Calculated properties

crystal	space group	method	mixing enthalpy with respect to P3m1 Pb2SnSTe2 and P3m1 Pb2SnSSe2 [meV atom⁻¹]
Pb4Sn2S2TeSe3	Cm	HSE06 hybrid DFT	7.784